Simulation summary

r2SCAN+D3(BJ) predicts that a neutral missing Zr atom (v_Zr) (site 1 of 2) in HfZr₂TaSe₈ (space group P2/m, monoclinic) (supercell size: 24 atoms, reference: pure elements) (remark: doubtful: two programs disagree under rev-vdW-DF2) has an energy of formation of 7.64 eV.
HSE06 gives a neutral Cu antisite on the Ru site (Cu_Ru) in Ru₂NiCu (space group P4/mmm, tetragonal) (supercell size: 36 atoms, reference: pure elements) (remark: doubtful: it includes the strain energy of another functional's geometry) an energy of formation of -0.50 eV.
PET-OMat-S (machine-learned potential) predicts that a neutral interstitial C atom (Cᵢ) in Ba₂SrIn (space group P4mm, tetragonal) (supercell size: 32 atoms, reference: pure elements) has an energy of formation of 1.24 eV.
PBEsol predicts that a neutral interstitial O atom (Oᵢ) in Zn₆S₃Se₂Te (space group P3m1, trigonal) (supercell size: 36 atoms, reference: pure elements) has an energy of formation of -0.23 eV.
r2SCAN predicts that a neutral Au antisite on the Pt site (Au_Pt) in PtAu (space group P4/nmm, tetragonal) (gold-rich, 36 atoms/cell) has an energy of formation of 0.09 eV.
SevenNet-0 (machine-learned potential) gives the neutral Si self-interstitial (Siᵢ) in Ge₇Si₇C₂ (space group Cm, monoclinic) (supercell size: 32 atoms, reference: pure elements) an energy of formation of 1.39 eV.
TM predicts that a neutral missing Au atom (v_Au) in Ca₄AuZn (space group P4/mmm, tetragonal) (supercell size: 24 atoms, reference: pure elements) (remark: doubtful: it includes the strain energy of another functional's geometry) has an energy of formation of 1.59 eV.
PBEsol predicts that a neutral missing Se atom (v_Se) in Tl₂HgSe₂ (space group P2₁/c, monoclinic) (supercell size: 30 atoms, reference: pure elements) has an energy of formation of 0.95 eV.
r2SCAN gives a neutral missing Sn atom (v_Sn) in Nb₄SnC₂S (space group P6̄m2, hexagonal) (supercell size: 32 atoms, reference: pure elements) (remark: doubtful) an energy of formation of 1.55 eV.
PET-MAD-S 1.6 (machine-learned potential) gives a neutral Ti antisite on the Ge site (Ti_Ge) in TiPdGe (space group F4̄3m, cubic) (supercell size: 24 atoms, reference: pure elements) an energy of formation of 2.89 eV.
PBEsol predicts that a neutral Ba vacancy (14-fold site) in Ba3Au (space group Cmcm) (24-atom cell, Au-rich) has an energy of formation of 0.83 eV.
rMS-RPBEl gives a neutral missing Pt atom (v_Pt) (4-fold site) in Ca₂RuPt₃Si₄ (space group P4̄m2, tetragonal) (supercell size: 40 atoms, reference: pure elements) (remark: doubtful: it includes the strain energy of another functional's geometry) an energy of formation of 3.61 eV.
r2SCAN gives a neutral missing C atom (v_C) in Nb₄MoCN₄ (space group P3m1, trigonal) (supercell size: 40 atoms, reference: pure elements) an energy of formation of 3.02 eV.
BLYP gives a neutral Zn-on-Rh antisite in La2Rh3Zn (space group R-3m) (24-atom cell, from the pure elements) (remark: doubtful: it includes the strain energy of another functional's geometry) an energy of formation of 0.97 eV.
vdW-DF2 gives a neutral interstitial Li atom (Liᵢ) in YGe₂TaO₈ (space group I4̄, tetragonal) (supercell size: 24 atoms, reference: pure elements) (remark: doubtful: it includes the strain energy of another functional's geometry) an energy of formation of 0.62 eV.
r2SCAN+rVV10 predicts that a neutral missing O atom (v_O) (site 4 of 8) in W₃MoO₈ (space group Cm, monoclinic) (supercell size: 36 atoms, reference: pure elements) (remark: doubtful: it includes the strain energy of another functional's geometry) has an energy of formation of 5.08 eV.
r2SCAN gives a neutral missing O atom (v_O) in Sc₂NO (space group R3̄m, rhombohedral) (supercell size: 28 atoms, reference: pure elements) an energy of formation of 6.64 eV.
PBEsol predicts that a neutral missing Hg atom (v_Hg) (next to 3 S and 1 Se) in Hg₃S₂Se (space group Cm, monoclinic) (supercell size: 36 atoms, reference: pure elements) has an energy of formation of 2.25 eV.
PET-OMat-S (machine-learned potential) gives a neutral missing Ni atom (v_Ni) in TiPdNi₄ (space group F4̄3m, cubic) (supercell size: 24 atoms, reference: pure elements) an energy of formation of 1.38 eV.
r2SCAN+D3(BJ) gives a neutral missing S atom (v_S) (site 4 of 6) in Sn₂S₃Te (space group P3m1, trigonal) (supercell size: 48 atoms, reference: pure elements) an energy of formation of 2.05 eV.
HSE06 gives a neutral missing Sb atom (v_Sb) (site 1 of 2) in Ga₇PAs₄Sb₂ (space group C2, monoclinic) (supercell size: 28 atoms, reference: pure elements) (remark: doubtful: it includes the strain energy of another functional's geometry) an energy of formation of 2.90 eV.
PBEsol predicts that a neutral V vacancy (site 1 of 3) in V3RuRh4 (space group Amm2) (32-atom cell, from the pure elements) has an energy of formation of 3.01 eV.
HSE06 gives a neutral P-on-Mn antisite in MnPdP (space group P31m) (27-atom cell, from the pure elements) (remark: doubtful: it includes the strain energy of another functional's geometry) an energy of formation of 2.97 eV.
r2SCAN+rVV10 predicts that a neutral missing Sb atom (v_Sb) in GaAl₂PSb₂ (space group Cm, monoclinic) (supercell size: 30 atoms, reference: pure elements) (remark: doubtful: it includes the strain energy of another functional's geometry) has an energy of formation of 3.40 eV.